{"formula": "Ga0.37Sn0.3Si0.22Ge0.11O1.815 glass", "xc": "r2SCAN with HSE06's shift", "remark": "a learned potential made the glass", "computed optical gap E_opt from Tauc extrapolation [eV]": 3.39, "refractive index at 633 nm": 1.801}
{"formula": "Ge0.16Sb0.19Te0.22Se0.43 glass", "xc": "r2SCAN with HSE06's shift", "remark": "a learned potential made the glass", "refractive index at 1550 nm": 3.285}
{"formula": "Ge0.27As0.15Se0.58 glass", "xc": "r2SCAN with HSE06's shift", "remark": "a learned potential made the glass; this method failed a lab check: Tauc gap, between like materials", "computed optical gap E_opt from Tauc extrapolation [eV]": 1.46}
{"formula": "Ge0.25As0.27Te0.18Se0.3 glass", "xc": "r2SCAN with HSE06's shift", "remark": "a learned potential made the glass", "refractive index at 1550 nm": 3.436}
{"formula": "SiLaOxNy glass (Si:La = 67:33, O:N = 61:39)", "xc": "r2SCAN+rVV10", "remark": "a learned potential made the glass", "density (d) [g/cm^3]": 4.244, "Young's modulus [GPa]": 109, "mean cation coordination number": 5.00, "bond length averaged over all bonds [Å]": 2.095, "E_form [eV atom⁻¹]": -2.49}
{"formula": "amorphous As29Sb22Se30Te19", "xc": "r2SCAN with HSE06's shift", "remark": "a learned potential made the glass", "refractive index at 1550 nm": 3.789}
{"formula": "HfLaYOxNy glass (Hf:La:Y = 82:10:8, O:N = 68:32)", "xc": "r2SCAN+rVV10", "remark": "a learned potential made the glass", "density (d) [g/cm^3]": 9.088, "Young's modulus [GPa]": 146, "mean cation coordination number": 6.08, "bond length averaged over all bonds [Å]": 2.193, "E_form [eV atom⁻¹]": -3.07}
{"formula": "amorphous Si66Ca18B16 oxynitride with 61% N", "xc": "DFT-r2SCAN", "remark": "a learned potential made the glass", "static k value": 7.67}